Computed values

Crystal & System & Method & Remark & (+1/0) charge transition level above the VBM of In0.5Ga0.5As [eV] & (+1/-1) charge transition level above the VBM of In0.5Ga0.5As [eV] & (0/-1) charge transition level above the VBM of In0.5Ga0.5As [eV] \\
\hline
interstitial H near the interface of Al2O3 on cation-terminated In0.5Ga0.5As(001) & 0.1 Å into the amorphous Al2O3 from interface 1, the upper cation-terminated (001) face of In0.5Ga0.5As against Al2O3, bonded to 1 O at charge +1, bonded to 1 O at charge -1 & r2SCAN & one site in one model; one charge is only metastable; the H stays a proton, with its electrons on the stack's own atoms; the same calculation in HSE06 missed its lab check & 0.99 & 0.81 & 0.63 \\